Calculated properties

Crystal	Theory	Remark	log10 k_fwd (s⁻¹) at 200 °C	log10 k_fwd (s⁻¹) at 300 °C	log10 k_fwd (s⁻¹) at 400 °C	log10 kb (s⁻¹ per site, unit coverages) at 300 °C
the reaction CCC(C)CCHCO* → CHCC(C)CC* + CO* on Ru(10-11)	harmonic transition-state theory on optB88-vdW//rev-vdW-DF2	the same calculation in rev-vdW-DF2 missed its lab check on barriers	7.2	8.4	9.3	0.2
surface reaction CCHCHCHC(C)CC_ads → CCHCHCHCC_ads + C2_ads over Mo(321)	harmonic transition-state theory on r2SCAN+rVV10//rev-vdW-DF2	the same calculation in rev-vdW-DF2 missed its lab check on barriers	9.7	10.3	10.8	2.2